DFT results

- chalcopyrite ZnSiP2 [I-42d], biaxial ε∥ = -1.6%, (110) plane: GGA-PBEsol directionally averaged hole effective mass (harmonic mean) 0.267 m0, strain energy per atom 5.965 meV per atom, average in-plane normal stress (+ tensile, − compressive) -3.232 GPa [experiment: unstrained ZnSiP2 (I-42d): hole mass 0.4 m_e (300 K, Hall effect)]